CH₃OH* on Co/Si-terminated CoSi₂(110) / detailed balance with unit sticking on rev-vdW-DF2 (remark: this method missed its lab check on binding energies) / log10 of the desorption rate constant in s⁻¹ (200 °C) 9.8 / log10 of the desorption rate constant in s⁻¹ (300 °C) 10.9 / log10 of the desorption rate constant in s⁻¹ (400 °C) 11.5
SiFI₃* on Co/Si-terminated CoSi(100) / detailed balance with unit sticking on r2SCAN+rVV10//rev-vdW-DF2 (remark: the same calculation in rev-vdW-DF2 missed its lab check on binding energies; the slab's lower magnetic state isn't used) / log10 of the desorption rate constant in s⁻¹ (200 °C) -13.9 / log10 of the desorption rate constant in s⁻¹ (300 °C) -8.6 / log10 of the desorption rate constant in s⁻¹ (400 °C) -4.8
HI adsorbed on Al-terminated θ-CuAl2(001) / detailed balance with unit sticking on optB88-vdW//rev-vdW-DF2 (remark: the same calculation in rev-vdW-DF2 missed its lab check on binding energies; some starts fell apart, so it may be short-lived) / log10 of the desorption rate constant in s⁻¹ (200 °C) 11.1 / log10 of the desorption rate constant in s⁻¹ (300 °C) 11.7 / log10 of the desorption rate constant in s⁻¹ (400 °C) 12.0
SiH₃Cl* on NiSi(010) (Ni/Si termination, cell with b < a < c) / detailed balance with unit sticking on optB88-vdW//rev-vdW-DF2 (remark: the same calculation in rev-vdW-DF2 missed its lab check on binding energies; some starts fell apart, so it may be short-lived) / log10 of the desorption rate constant in s⁻¹ (200 °C) 7.9 / log10 of the desorption rate constant in s⁻¹ (300 °C) 9.4 / log10 of the desorption rate constant in s⁻¹ (400 °C) 10.4
Rh(211) surface with adsorbed Rh(acac)(CO)₂, acac: acetylacetonate / detailed balance with unit sticking on r2SCAN+rVV10//rev-vdW-DF2 (remark: the same calculation in rev-vdW-DF2 missed its lab check on binding energies; some starts fell apart, so it may be short-lived; the slab's lower magnetic state isn't used) / log10 of the desorption rate constant in s⁻¹ (200 °C) -32.5 / log10 of the desorption rate constant in s⁻¹ (300 °C) -23.7 / log10 of the desorption rate constant in s⁻¹ (400 °C) -17.5
CH3CHCH2 adsorbed on Si-terminated C49-TiSi2(021) (axes a < c < b) / detailed balance with unit sticking on rev-vdW-DF2 (remark: this method missed its lab check on binding energies) / log10 of the desorption rate constant in s⁻¹ (200 °C) 6.3 / log10 of the desorption rate constant in s⁻¹ (300 °C) 8.3 / log10 of the desorption rate constant in s⁻¹ (400 °C) 9.6
O₂* on Al/Co-terminated CoAl(110) / detailed balance with unit sticking on rev-vdW-DF2 (remark: this method missed its lab check on binding energies; some starts fell apart, so it may be short-lived) / log10 of the desorption rate constant in s⁻¹ (200 °C) -6.9 / log10 of the desorption rate constant in s⁻¹ (300 °C) -2.9 / log10 of the desorption rate constant in s⁻¹ (400 °C) 0.0
SiCl3CH3 adsorbed on Si-terminated hexagonal MoSi2(10-11) / detailed balance with unit sticking on rev-vdW-DF2 (remark: this method missed its lab check on binding energies) / log10 of the desorption rate constant in s⁻¹ (200 °C) 11.7 / log10 of the desorption rate constant in s⁻¹ (300 °C) 12.4 / log10 of the desorption rate constant in s⁻¹ (400 °C) 12.8
atomic F adsorbed on Ru/Si-terminated CsCl-type RuSi(110) / detailed balance with unit sticking on r2SCAN+rVV10//rev-vdW-DF2 (remark: the same calculation in rev-vdW-DF2 missed its lab check on binding energies) / log10 of the desorption rate constant in s⁻¹ (200 °C) -33.0 / log10 of the desorption rate constant in s⁻¹ (300 °C) -24.7 / log10 of the desorption rate constant in s⁻¹ (400 °C) -18.9
MoO2Cl adsorbed on Mo(321) / detailed balance with unit sticking on optB88-vdW//rev-vdW-DF2 (remark: the same calculation in rev-vdW-DF2 missed its lab check on binding energies) / log10 of the desorption rate constant in s⁻¹ (200 °C) -50.6 / log10 of the desorption rate constant in s⁻¹ (300 °C) -38.5 / log10 of the desorption rate constant in s⁻¹ (400 °C) -30.0
SiO adsorbed on the Ir (111) facet / detailed balance with unit sticking on optB88-vdW//rev-vdW-DF2 (remark: the same calculation in rev-vdW-DF2 missed its lab check on binding energies) / log10 of the desorption rate constant in s⁻¹ (200 °C) -13.7 / log10 of the desorption rate constant in s⁻¹ (300 °C) -8.5 / log10 of the desorption rate constant in s⁻¹ (400 °C) -4.9
SiCl₂ adsorbed on the W (110) facet / detailed balance with unit sticking on optB88-vdW//rev-vdW-DF2 (remark: the same calculation in rev-vdW-DF2 missed its lab check on binding energies; some starts fell apart, so it may be short-lived) / log10 of the desorption rate constant in s⁻¹ (200 °C) -13.6 / log10 of the desorption rate constant in s⁻¹ (300 °C) -8.3 / log10 of the desorption rate constant in s⁻¹ (400 °C) -4.6
surface-bound SiHCl₃ on silicon-terminated tetragonal WSi₂(112) / detailed balance with unit sticking on optB88-vdW//rev-vdW-DF2 (remark: the same calculation in rev-vdW-DF2 missed its lab check on binding energies) / log10 of the desorption rate constant in s⁻¹ (200 °C) 11.2 / log10 of the desorption rate constant in s⁻¹ (300 °C) 11.9 / log10 of the desorption rate constant in s⁻¹ (400 °C) 12.4
cyclo[C(CH₂CH₃)(SiH₃)CHCHCHCH] adsorbate on the Ni-terminated δ-Ni₂Si(100) facet (axes b < a < c) / detailed balance with unit sticking on rev-vdW-DF2 (remark: this method missed its lab check on binding energies) / log10 of the desorption rate constant in s⁻¹ (200 °C) -12.8 / log10 of the desorption rate constant in s⁻¹ (300 °C) -7.1 / log10 of the desorption rate constant in s⁻¹ (400 °C) -3.1
atomic Br adsorbate on the NbSi₂(101̄2) surface with Si termination / detailed balance with unit sticking on optB88-vdW//rev-vdW-DF2 (remark: the same calculation in rev-vdW-DF2 missed its lab check on binding energies) / log10 of the desorption rate constant in s⁻¹ (200 °C) -19.7 / log10 of the desorption rate constant in s⁻¹ (300 °C) -13.8 / log10 of the desorption rate constant in s⁻¹ (400 °C) -9.6
Al(N(CH3)2)2Cp adsorbed on Al-terminated γ-TiAl(110) / detailed balance with unit sticking on optB88-vdW//rev-vdW-DF2 (remark: the same calculation in rev-vdW-DF2 missed its lab check on binding energies) / log10 of the desorption rate constant in s⁻¹ (200 °C) -6.6 / log10 of the desorption rate constant in s⁻¹ (300 °C) -1.8 / log10 of the desorption rate constant in s⁻¹ (400 °C) 1.5
AlI* on Al/Sc-terminated Al₃Sc(111) / detailed balance with unit sticking on optB88-vdW//rev-vdW-DF2 (remark: the same calculation in rev-vdW-DF2 missed its lab check on binding energies) / log10 of the desorption rate constant in s⁻¹ (200 °C) -5.1 / log10 of the desorption rate constant in s⁻¹ (300 °C) -1.4 / log10 of the desorption rate constant in s⁻¹ (400 °C) 1.1
AlCl₃ adsorbed on the Cu (111) facet / detailed balance with unit sticking on rev-vdW-DF2 (remark: this method missed its lab check on binding energies) / log10 of the desorption rate constant in s⁻¹ (200 °C) 2.8 / log10 of the desorption rate constant in s⁻¹ (300 °C) 5.0 / log10 of the desorption rate constant in s⁻¹ (400 °C) 6.5
CH₃N(CH₃)CHCH₂* on Al/Ni-terminated NiAl(110) / detailed balance with unit sticking on r2SCAN+rVV10//rev-vdW-DF2 (remark: the same calculation in rev-vdW-DF2 missed its lab check on binding energies) / log10 of the desorption rate constant in s⁻¹ (200 °C) 6.8 / log10 of the desorption rate constant in s⁻¹ (300 °C) 8.8 / log10 of the desorption rate constant in s⁻¹ (400 °C) 10.2
surface-bound PF₃ on silicon-terminated NiSi₂(111) / detailed balance with unit sticking on r2SCAN+rVV10//rev-vdW-DF2 (remark: the same calculation in rev-vdW-DF2 missed its lab check on binding energies) / log10 of the desorption rate constant in s⁻¹ (200 °C) 12.5 / log10 of the desorption rate constant in s⁻¹ (300 °C) 12.9 / log10 of the desorption rate constant in s⁻¹ (400 °C) 13.2
CH₄ adsorbed on the Co (0001) facet / detailed balance with unit sticking on optB88-vdW//rev-vdW-DF2 (remark: the same calculation in rev-vdW-DF2 missed its lab check on binding energies) / log10 of the desorption rate constant in s⁻¹ (200 °C) 11.0 / log10 of the desorption rate constant in s⁻¹ (300 °C) 11.1 / log10 of the desorption rate constant in s⁻¹ (400 °C) 11.2
H₂* on the Si-terminated RhSi(011) surface (MnP structure type, axes b < a < c) / detailed balance with unit sticking on r2SCAN+rVV10//rev-vdW-DF2 (remark: the same calculation in rev-vdW-DF2 missed its lab check on binding energies) / log10 of the desorption rate constant in s⁻¹ (200 °C) 11.7 / log10 of the desorption rate constant in s⁻¹ (300 °C) 11.7 / log10 of the desorption rate constant in s⁻¹ (400 °C) 11.6
surface-bound HI on aluminum-terminated Al₃Ta(110) / detailed balance with unit sticking on optB88-vdW//rev-vdW-DF2 (remark: the same calculation in rev-vdW-DF2 missed its lab check on binding energies; some starts fell apart, so it may be short-lived) / log10 of the desorption rate constant in s⁻¹ (200 °C) 11.1 / log10 of the desorption rate constant in s⁻¹ (300 °C) 11.6 / log10 of the desorption rate constant in s⁻¹ (400 °C) 12.0
cyclic C(CH₂)CHCHCHCH adsorbed on the Si-terminated HfSi(210) surface (lattice parameters b < c < a) / detailed balance with unit sticking on RPBE//rev-vdW-DF2 (remark: the same calculation in rev-vdW-DF2 missed its lab check on binding energies) / log10 of the desorption rate constant in s⁻¹ (200 °C) 6.4 / log10 of the desorption rate constant in s⁻¹ (300 °C) 8.5 / log10 of the desorption rate constant in s⁻¹ (400 °C) 10.0